When the (110) surface of RuW5N6 (I4/mmm) is calculated with PET-MAD, on structures that it relaxed and DFT didn't (remark: on the RuW3N2 side of (110), C next to Ru, H to Ru and W), the MLIP energy of adjacent coadsorbed CH$_{4}$ fragments (MLIP-relaxed structures) is -0.28 eV.
We ran PET-MAD, on structures that it relaxed and DFT didn't on the (401) surface of La7Sc (Cmmm) (remark: on (401), C next to La, H to La and Sc) and found that its MLIP energy of adjacent coadsorbed CH$_{4}$ fragments (MLIP-relaxed structures) is -0.66 eV.